Computed values

[PBEsol] Nb₂InC MAX phase: room-temperature resistivity = 20.9 μΩ-cm